First-principles data

| Formula | Symmetry | Case | Theory | Remark | Formation energy [eV/atom] |
|---|---|---|---|---|---|
| monoclinic Cu₂Se₃S | Pm | - | DFT (PBE) | - | -0.08 |
| RhCuAl2 | P4/mmm | - | DFT (PBE) | - | -0.63 |
| orthorhombic ZrTiN₂ | Pmmn | - | DFT (PBEsol) | doubtful: it includes the strain energy of another functional's geometry | -1.83 |
| monoclinic SnGe₂Si₃N₈ | Pm | - | DFT (LDA) | - | -0.87 |
| Ga2Al3As2SbP2 | Cm | - | DFT (PBE) | - | -0.39 |
| rhombohedral Mg₂CdZn₃O₆ | R3 | - | DFT (PBE) | - | -1.81 |
| ε-InSe | P-6m2 | sheet, 1 layer | r2SCAN+rVV10 | doubtful: it includes the strain energy of another functional's geometry | -0.60 |
| Hf₄Zr₂Se₁₁S | - | atomically thin sheet | DFT (PBE) | doubtful: it includes the strain energy of another functional's geometry | -1.39 |
| rhombohedral FeBi₂Se₄ | R3̄m | atomically thin sheet, 1-layer slab | DFT (LDA) | - | -0.17 |
| trigonal InBP₂ | P3m1 | - | DFT (PBE) | - | 0.15 |
| rhombohedral GaAl₇ | R3̄m | - | r2SCAN+D3(BJ)-ATM | doubtful: it includes the strain energy of another functional's geometry | 0.02 |
| rhombohedral Cd₈Se₄Te₃S | R3m | - | DFT (PBE) | - | -0.55 |